DFT results

Task: estimate the PBEsol on HSE06 geometries result for a Ni(Si) center in diamond cubic Si (#227) (charge -1, spin 1/2, about Cs symmetry, nucleus: Ni with 4 Si at 2.23 to 2.27 Å, part of the defect and with the most spin) (remark: not the lowest state that a search found; the ground state is unsure).
Answer: Voronoi atomic spin population ρ 0.284 electrons

Q: What does r2SCAN on HSE06 geometries give for a Zr(Hf) center in m-HfO2 (charge -1, spin 1/2, about C1 symmetry, nucleus: Hf with 7 O at 2.06 to 2.25 Å, 3.41 Å from the atom with the most spin)?
A: The Voronoi atomic spin population ρ is 0.033 electrons.

Task: estimate the r2SCAN on HSE06 geometries result for interstitial P in zinc-blende GaP (F-43m) (charge 0, spin 1/2, about Cs symmetry, nucleus: Ga with 4 P at 2.33 to 2.41 Å, 2.78 Å from the atom with the most spin, mean of 2 alike).
Answer: Voronoi atomic spin population ρ 0.015 electrons

Q: What does r2SCAN on HSE06 geometries give for a Co(i) center in 4H-SiC (4H polytype, charge 0, spin 1/2, about Cs symmetry, nucleus: C with 4 Si at 1.84 to 1.97 Å and 1 Co at 2.03 Å, 2.03 Å from the atom with the most spin) (remark: this charge is never the stable one)?
A: The Voronoi atomic spin population ρ is 0.023 electrons.

Task: estimate the r2SCAN on HSE06 geometries result for a C(O) center in sapphire (Al2O3) (charge +3, spin 1/2, about C1 symmetry, nucleus: C with 2 O at 1.41 to 1.43 Å and 2 Al at 2.16 to 2.18 Å, part of the defect and with the most spin).
Answer: Voronoi atomic spin population ρ 0.615 electrons

Q: What does DD-PBE0 on HSE06 geometries give for the C(N)–O(i) center in beta-Si3N4 (charge 0, spin 1/2, on the N site with 3 Si at a mean 1.74 Å, about Cs symmetry, nucleus: Si with 3 N at 1.71 to 1.74 Å and 1 C at 1.85 Å, 2.4 Å from the atom with the most spin)?
A: The Voronoi atomic spin population ρ is 0.003 electrons.

Q: What does PBEsol on HSE06 geometries give for a Cu(i) center in zinc-blende SiGe (an ordered alloy, charge 0, spin 1/2, about Td symmetry, nucleus: Cu with 4 Si at 2.45 Å and 6 Ge at 2.80 to 2.81 Å, part of the defect and with the most spin) (remark: probably depends on the cell's size)?
A: The Voronoi atomic spin population ρ is 0.113 electrons.

Q: What does r2SCAN on HSE06 geometries give for P on Si's site next to a vacancy of O in α-quartz SiO2 (P3221) (charge 0, spin 1/2, about C1 symmetry, nucleus: P with 3 O at 1.60 to 1.64 Å, part of the defect, 2.62 Å from the atom with the most spin)?
A: The Voronoi atomic spin population ρ is 0.284 electrons.